DFT results

Within PBEsol+DMFT, the (10-11) surface of Co5Te6 (R-3) (10.8 Å film) is found to have a largest lasting moment of a d shell in the paramagnet of 0.644 μB, a largest instantaneous moment of a d shell of 1.479 μB and a mass enhancement of the quasiparticles of 1.666.
Within DFT-LDA, the Sb_Co defect in AlCo2Si2 (P-3m1) (1 in 12) (remark: doubtful: it includes the strain energy of another functional's geometry) is found to have a substitution energy of 5.4 eV.
The (110) surface of AlAgLa4 (P4/mmm) (10.9 Å film) was studied in GGA-PBEsol, where its surface energy equals 0.9 J/m².
Al substituting for Ga in GeGa2O4 (Ama2) (1 in 12) was studied in HSE, where its calculated widest gap near the Fermi level equals 4.692 eV and its calculated gap between filled and empty levels equals 4.692 eV.
Within r²SCAN, the (100) surface of In5As4Sb (Imm2) (8.7 Å film) is found to have a mean distance to the nearest neighbour of 2.647 Å, a distance between the film's outermost nuclei of 7.613 Å and a shortest distance between two atoms of 2.617 Å.
Within HSE, the Zr_Hf defect in Fe4MoHf (F-43m) (1 in 4) (remark: doubtful: it includes the strain energy of another functional's geometry) is found to have a substitution energy of 0.1 eV.
A neutral H interstitial in La2CoZnBi (P4/mmm) (30-atom cell) was studied in GGA-PBEsol, where its density of states within about 0.4 eV of the Fermi level equals 0.408 states/eV per atom.
Within HSE, the V_Ge× defect in SnGeSi (P-3m1) (24-atom cell) is found to have a density of states within about 0.4 eV of the Fermi level of 0.245 states/eV per atom.
Within TM, the (11-20) surface of In4HgAs4Se (R3m) (8.6 Å film) is found to have an ionization energy of 5.1 eV.
The (001) surface of TiHf2N2 (C2/m) (22.5 Å film) was studied in HSE, where its density of states within about 0.2 eV of the Fermi level equals 0.323 states/eV per atom.
Within HSE, the Al_Ga× defect (next to 3 P and 1 Sb) in Al2Ga4P3Sb3 (Pm) (24-atom cell, from the pure elements) (remark: doubtful: it includes the strain energy of another functional's geometry) is found to have a formation energy of -0.3 eV.
Within TASK, Au6RhZr2 (C2/m) is found to have a density of states within about 0.2 eV of the Fermi level of 0.371 states/eV per atom.
Within vdW-DF-C09, the (100) surface of MoCa2N3 (P-1) (9.8 Å film) is found to have an ionization energy of 2.5 eV.
The Ba_Sr defect (9-fold site) in BaSi2-type SrGe2 (1 in 8) was studied in HSE, where its calculated widest gap near the Fermi level equals 0.857 eV and its calculated gap between filled and empty levels equals 0.857 eV.
Within WC, the (010) surface of BiHfSr2O6 (P21/c) (8.9 Å film) (remark: doubtful: it includes the strain energy of another functional's geometry) is found to have a surface energy of 1.0 J/m².
The (0001) surface of InZr3 (P63/mmc) (10.3 Å film) was studied in HSEsol (remark: doubtful: it includes the strain energy of another functional's geometry), where its surface energy equals 1.8 J/m².
The Sn_Se defect (site 4 of 4) in 6R-TaSe2 (6.25% Sn) was studied in r2SCAN+rVV10 (remark: doubtful: the cells may differ in a second way, such as a distortion that only some of them made, so their differences needn't come from the stated change), where its density of states within about 0.4 eV of the Fermi level equals 0.508 states/eV per atom.
Within PBEsol+U, the v_In× defect in VInMg2O6 (R3) (40-atom cell) is found to have a net spin moment of the cell of 3 μB and a largest spin moment on one atom of 0.595 μB.
Within PBEsol+DMFT, Ti2Si5C7 (R3m) is found to have a largest lasting moment of a d shell in the paramagnet of 0.047 μB and a largest instantaneous moment of a d shell of 1.450 μB.
The Ti_Ta× defect (3-fold site) in Ta3Ti3C4Si2 (P-3m1) (48-atom cell) was studied in PBEsol+DMFT, where its largest lasting moment of a d shell in the paramagnet equals 0.081 μB and its largest instantaneous moment of a d shell equals 1.562 μB.
Within EAM (force field), Cu5AgNi (R3m) is found to have a lowest optical phonon at the zone centre (negative if imaginary) of 35.64 cm⁻¹.
A neutral Bi vacancy (site 2 of 2) in Ba8Bi5Se (I-4) (28-atom cell) was studied in r2SCAN+SOC, where its density of states within about 0.4 eV of the Fermi level equals 0.139 states/eV per atom.
SnGe2 (I41/amd) was studied in HISS, where its calculated band gap equals 0.0 eV.
Within HSE, HgInPSe (R3m) is found to have an electron effective mass of 0.05 electron masses.